HSE06 predicts that a sheet of WMoS4 (-1.5% uniaxial strain in its plane, at right angles to a shortest lattice vector) has an electron affinity (EA) of 3.98 eV.

r²SCAN gives K2Na2OI2 in I4/mmm a V/N of 30.9 A^3/atom.

SevenNet-l3i5 (machine-learned potential) predicts that Ta3Mo3N4 in P4mm (+4.5% shear strain between [110] and [001]) has a ΔE vs. the undeformed cell of 6.201 meV per atom and a shear stress of 4.123 GPa.

PBEsol gives CdSrNF in R3m a V/N of 17.4 A^3/atom.

LDA gives Tl2VCS in P-6m2 (remark: doubtful) a formation enthalpy of 0.28 eV atom⁻¹.

PBEsol gives Ba2BiTaO6 in R-3 (+2% uniaxial strain along [0001]) a strain averaged over the two transverse directions of -0.587 %.

PBEsol gives Ga2OTeI2 in Pmm2 a density of electronic states g(E) within roughly 0.2 eV on either side of the Fermi level of 0.145 states/eV per atom.

PBE+D3(BJ) gives HfTiS4 in P2/m (on the lattice of HfZrS4) a calculated band gap Eg of 0.31 eV.

PBEsol predicts that FeCoPdNi in Pmm2 has a density of electronic states g(E) within roughly 0.4 eV on either side of the Fermi level of 0.866 states/eV per atom, an electron spin polarization in an energy window around EF of -58.61 % and a maximum atom-resolved spin moment of 3.045 Bohr magnetons.

LDA gives chromium(II) bromide in P-3m1 a density of states at the Fermi energy of 1.420 states/eV per atom, a mean Fermi speed of 1.474 10⁵ m/s, an electron spin polarization in an energy window around EF of 100 % and a maximum atom-resolved spin moment of 3.526 Bohr magnetons.

PBEsol predicts that PbSi5C5Sn in P3m1 has a V/N of 13.9 A^3/atom.

rev-vdW-DF2 predicts that InB7N8 in Amm2 (at 4 GPa) has a lattice constant a of 2.584 Å, a length of lattice vector b of 12.17 Å, a lattice parameter c of 9.334 Å, a mass per unit volume of 3.422 g/cm3, a mean distance to the closest neighbouring atom of 1.476 Å and a minimum distance from N to its nearest neighbors of 1.344 Å.

PBEsol gives In4AlP5 in R3m (+2% uniaxial strain along [0001]) a strain averaged over the two transverse directions of -0.445 %.

PET-MAD-S 1.6 (machine-learned potential) gives Pb2GeSiO8 in C2/m (remark: without LO-TO splitting) a highest optical phonon frequency at Γ of 765 cm⁻¹.

optB88-vdW predicts that MgGeO2 in P4mm (at 1.5 GPa) has an average electron effective mass of 0.59 mₑ.

PBE predicts that SrBeTiPb2 in P4/nmm has a V/N of 24.9 A^3/atom.

r²SCAN predicts that α-CsSnI3 in Pm-3m has an incompressibility of 17 GPa.

r²SCAN gives Cd2SeTe in P3m1 (+3% biaxial strain in the (0001) plane) a lowest optical phonon frequency at Γ (imaginary shown as negative) of 32.62 cm⁻¹.

PET-OMat-S (machine-learned potential) gives Cu4NH in P-43m (-1.2% biaxial strain in the (001) plane) a lowest optical phonon frequency at Γ (imaginary shown as negative) of 63.22 cm⁻¹.

PBEsol predicts that Mg4HfTiO8 in C2/m (remark: doubtful) has a directionally averaged hole effective mass (harmonic mean) of 1.827 mₑ.

PBEsol predicts that GeSi9 in I-4 (remark: doubtful) has a mean clamped-ion dielectric constant of 13.65 and an orientationally averaged refractive index in the long-wavelength limit of 3.695.

PBEsol predicts that lanthanum yttrium oxide in P3m1 (+1.5% uniaxial strain along [0001]) has a lattice constant a of 3.766 Å, a lattice parameter c of 6.001 Å, a mass per unit volume of 6.214 g/cm3, a mean distance to the closest neighbouring atom of 2.311 Å, a minimum distance from La to its nearest neighbors of 2.325 Å and a strain averaged over the two transverse directions of -0.356 %.

PBEsol gives Mo2Cr2CN3 in P3m1 (remark: doubtful: it includes the strain energy of another functional's geometry) a formation enthalpy of -0.53 eV atom⁻¹.

PET-OMAD-S (machine-learned potential) predicts that Sn4S5Se3 in Cm (Cm order with 33% unlike pairs) (remark: doubtful: it includes the strain energy of another functional's geometry) has a formation enthalpy of -0.39 eV atom⁻¹.